First-principles data

Compound; Symmetry; Case; Method; Surface energy σ [J/m2]
NbHfC₂(0001) surface; R-3m; terminated by half a layer of Nb over C; r²SCAN; 3.91